compound, space group, case, theory, remark, result, observed
Ba2ZrPbO6, "I4/m, #87", -0.8% isotropic strain within the (001) plane, r²SCAN, doubtful, hole eff. mass (directional harmonic avg.) 2.678 m_0, -
K2NiF4-type Sr2SnO4, "I4/mmm, #139", +0.8% isotropic strain within the (110) plane, r²SCAN, doubtful, hole eff. mass (directional harmonic avg.) 1.412 m_0, -
RbPb2O6I, "Fm-3m, #225", -, r²SCAN, doubtful, hole eff. mass (directional harmonic avg.) 2.863 m_0, -
ZrTiCl8, P2, +1.5% biaxial strain in the (001) plane, r2SCAN+D3(BJ), doubtful, hole eff. mass (directional harmonic avg.) 1.945 m_0, -
LiBS2, "R3m, #160", 8 GPa, AM05, -, hole eff. mass (directional harmonic avg.) 0.787 m_0, -
cubic double perovskite Ba2YNbO6, -, "ε_biax = +1.5% in the (001) plane, all other strains zero", r²SCAN, doubtful, hole eff. mass (directional harmonic avg.) 1.485 m_0, -
Cd5ZnTe6, "P3m1, #156", +0.75% isotropic strain within the (11-20) plane, LDA, -, hole eff. mass (directional harmonic avg.) 0.154 m_0; strain energy 0.705 meV per atom; mean in-plane normal stress in the tension-positive convention 0.547 GPa, -
Mg3Al2N4, "C2/c, #15", +3% isotropic strain within the (100) plane, GLLB-SC, -, hole eff. mass (directional harmonic avg.) 0.772 m_0, -
HfZrI4Cl4, P2, on the lattice of HfZrBr4Cl4, PBE+D3(BJ), doubtful, hole eff. mass (directional harmonic avg.) 0.722 m_0, -
YAlN2, "P3m1, #156", -2.4% isotropic strain within the (0001) plane, PBEsol, -, hole eff. mass (directional harmonic avg.) 1.272 m_0; strain energy 9.696 meV per atom; mean in-plane normal stress in the tension-positive convention -4.663 GPa, -
TiO2, "P3221, #154", +1.6% isotropic strain within the (0001) plane, PBE, doubtful, hole eff. mass (directional harmonic avg.) 1.620 m_0, "unstrained TiO2 (anatase, I41/amd): hole mass = 0.8 m_e"
Ge2SiN4, Imma, +5.4% shear strain between [001] and [100], PBEsol, doubtful, hole eff. mass (directional harmonic avg.) 0.805 m_0, -
PbSnHfTiO6, "F-43m, #216", -, PBEsol, -, hole eff. mass (directional harmonic avg.) 0.398 m_0, -
B2NP, "P-6m2, #187", 1 GPa, BLYP+D3(BJ), -, hole eff. mass (directional harmonic avg.) 0.125 m_0, -
NaScHf2O6, Pmm2, at 4.5 GPa, PBEsol, doubtful, hole eff. mass (directional harmonic avg.) 1.826 m_0, -
YCrO3, "Pnma, #62", -, r²SCAN, not the ground state, hole eff. mass (directional harmonic avg.) 2.640 m_0; largest local spin magnetic moment μ_spin 2.824 μ_B, "ordered moment = 2.96 μB (for Cr, 4.2 K)"
Mg5STe4, I4/mmm, -, PBE, -, hole eff. mass (directional harmonic avg.) 0.539 m_0, -
ordered Ge0.5Si0.5O2, "Pc, #7", +1% uniaxial strain parallel to [010], PBEsol, -, hole eff. mass (directional harmonic avg.) 2.629 m_0; strain energy 0.142 meV per atom; σ_uniaxial (tensile > 0) 0.401 GPa, -
SiSbAsO7, "P63, #173", "ε_biax = +2.4% in the (11-20) plane, all other strains zero", PBE, -, hole eff. mass (directional harmonic avg.) 3.224 m_0; strain energy 7.402 meV per atom; mean in-plane normal stress in the tension-positive convention 3.680 GPa, -
Ca4BiSbO, I4mm, -, PBEsol, -, hole eff. mass (directional harmonic avg.) 0.220 m_0, -
YSc2Al2N5, "R3m, #160", -, PBEsol, doubtful: the gap is so narrow that the bands may be inverted, hole eff. mass (directional harmonic avg.) 0.428 m_0, -
InGaAlN3, "Cm, #8", +1.2% isotropic strain within the (010) plane, PBE, -, hole eff. mass (directional harmonic avg.) 0.433 m_0; strain energy 3.490 meV per atom; mean in-plane normal stress in the tension-positive convention 3.773 GPa, -
InGa3Se2S2, "P3m1, #156", -, PBE+D4, -, hole eff. mass (directional harmonic avg.) 0.289 m_0, -
YInAlN3, I4mm, on the lattice of YInGaN3, mBJ, -, hole eff. mass (directional harmonic avg.) 0.423 m_0, -